DFT results

At the r2SCAN+rVV10 level, Al3AgAs2Te2 [Cmm2] shows a formation energy from the elements of -0.40 eV/atom. At the r²SCAN level, Zr2SrBaO6 [I4mm] shows a density of 5.73 g/cc, an E_hull (compound itself excluded from the hull) of 28 meV/atom and an energy of cohesion of 6.79 eV/atom. At the r²SCAN level, the (210) surface of Sr2BN2F [Pnma] shows an E_vac − E_VBM of 3.80 eV. At the r²SCAN level, Ga3CrMg2 [Cmcm] shows a magnetic moment of 0.00 μB per atom. According to HSE, NiMo11Si24 [P1] has a calculated band gap of 0.26 eV. At the a hydrogen-like model (on r2SCAN's band mass) level, interstitial Li in chalcopyrite ZnGeSb2 [I-42d] (remark: a hydrogen-like estimate) shows a donor ionization energy ΔED from the conduction band edge of 0.00 eV and a distance of the deepest charge transition level from the closer band edge of 0.00 eV. According to r2SCAN+rVV10, MgCr2F12 [P-1] has a modulus of rigidity of 19 GPa and a Young's modulus of 47 GPa. According to r²SCAN, GeVTe6 [C2/m] has a magnetic moment of 0.00 μB per atom. At the TASK level, Pt2PdZnO6 [Cmmm] shows a calculated min. direct gap minus Eg (TASK mGGA) of 0.02 eV. According to r2SCAN, against HSE06's band edges, fluorine at an interstitial site (F_i) in sinoite (Si2ON2) has a donor ionization energy ΔED from the conduction band edge of 5.75 eV, an acceptor charge transition level referenced to the VBM of 1.26 eV and a distance of the deepest charge transition level from the closer band edge of 1.26 eV. According to r2SCAN+U, Ca2GeO4 [Pnma] has a modulus of rigidity of 48 GPa and a Young's modulus of 123 GPa. According to HSE, PdBaP2O7 [P-1] has a calculated band gap of 3.56 eV. According to r²SCAN, RbKTeO3 [P-3] has a density of 3.91 g/cc, an E_hull (compound itself excluded from the hull) of -5 meV/atom and an energy of cohesion of 3.69 eV/atom. At the HSE level, Dy2B4O9 [P-1] (remark: 4f levels left out) shows a calculated smallest direct gap of 7.60 eV and a calculated band gap with SOC of 7.50 eV. According to r²SCAN, the (103) surface of Ga4SnSb2Te [I-42m] has a surface energy of 0.59 J m⁻². According to r²SCAN, Rh as a dilute alloying solute in Hf3Sc2N4 [P-3m1] has an enthalpy of solution of Rh of 1.07 eV, an enthalpy of solution of Rh at saturation of 2.99 eV and a misfit volume of Rh of -6.3 Å^3. At the HSE06 with spin-orbit coupling where it matters, averaged at 300 K, over all directions level, SnIn2ZnO6 [R3] shows an avg. mh* at the HSE06 level of 4.08 m₀. According to band alignment in G0W0 (on r2SCAN's bands), the (110) surface of rutile SnO2 [P42/mnm] has an ionization energy (G0W0) of 9.51 eV and an electron affinity from one-shot GW of 6.56 eV. Experiment gives SnO2 (P42/mnm) an ionisation energy of 7.9 eV and an electron affinity of 4.8 eV. At the r2SCAN+rVV10 level, Bi2Ni3S2 [C2/m] shows a magnetic moment of 0.00 μB per atom. At the r²SCAN level, a (11-1)-oriented surface of InBiS2 [P21/m] shows an E_vac − E_VBM of 5.11 eV. According to HSE, Bi3B5O12 [Pnma] has a calculated band gap of 4.70 eV. At the HSE level, AgNaO [I4/mmm] shows a formation energy from the elements of -0.79 eV/atom. At the GGA-PBEsol level, orthorhombic Pt3Si shows a magnetic moment of 0.00 μB per atom. According to r²SCAN, TiCr7O12 [P1] has a site magnetic moment (max.) of 2.39 μ_B, a saturation magnetic polarisation Js of 0.12 T and an energy of the lowest non-ferromagnetic order relative to the ferromagnetic state of -65 meV per magnetic atom. At the r2SCAN+rVV10 level, InNaTe2 [R-3m] shows a calculated band gap of 0.27 eV. According to r2SCAN+U, Mo11W12ScO48 [Cmmm] has a modulus of rigidity of 99 GPa and a Young's modulus of 261 GPa. According to r2SCAN, from the Fermi surface, quaternary Heusler SnRhCoMn has a mean intraband plasma frequency of 5.26 eV. At the r²SCAN level, the (110) surface of Sc4NiCuSi6 [Fmm2] (no spin) shows a work function Φ of 4.24 eV. According to r2SCAN+rVV10, Hf2Te [C2/m] has a magnetic moment of 0.00 μB per atom. At the r2SCAN+rVV10 level, NaGaSe2O8 [C2/m] shows a density of 4.16 g/cc, an E_hull (compound itself excluded from the hull) of -25 meV/atom and an energy of cohesion of 3.94 eV/atom. According to r²SCAN, the (001) surface of HfNb5C4 [C2/m] has a surface energy of 2.75 J m⁻². According to r²SCAN, La4CoSn8 [Pmm2] has a magnetic moment of 0.00 μB per atom.